First-principles data

Task: estimate the r²SCAN+D3(BJ) result for ScSbSeTe₂ (space group P2₁/m) (-3% biaxial strain in the (001) plane).
Answer: longest distance from Sc to its first shell of neighbours 3.019 Å and strain normal to the (001) plane 2.917 %

Task: estimate the r²SCAN result for TaScO₄ (space group Cmc2₁) (+3% uniaxial strain along [010]).
Answer: longest distance from Sc to its first shell of neighbours 2.501 Å and mean transverse strain -0.892 %

Q: What does r²SCAN give for Sc₂Se₃ (space group Pnma) (+1% biaxial strain in the (100) plane)?
A: The longest distance from Sc to its first shell of neighbours is 2.847 Å and the strain normal to the (100) plane is -0.756 %.

Task: estimate the PBEsol result for Ti₂ScYO₇ (space group C2) (-2% uniaxial strain along [100]).
Answer: longest distance from Sc to its first shell of neighbours 2.222 Å and mean transverse strain 0.942 %

Q: What does r²SCAN give for ordered Sc₀.₅Al₀.₅N (space group Cm) (-3% uniaxial strain along [001])?
A: The longest distance from Sc to its first shell of neighbours is 2.208 Å and the mean transverse strain is 0.947 %.

Task: estimate the PBE result for ScPb2TaO6 (space group Amm2) (+1.5% biaxial strain in the (100) plane).
Answer: longest distance from Sc to its first shell of neighbours 2.218 Å and strain normal to the (100) plane -1.006 %

Task: estimate the PBE result for InSc₂N₃ (space group Immm).
Answer: longest distance from Sc to its first shell of neighbours 2.296 Å

Q: What does PBE give for TaScGe₄ (space group F222) (+0.8% uniaxial strain along [100])?
A: The longest distance from Sc to its first shell of neighbours is 2.989 Å and the mean transverse strain is -0.134 %.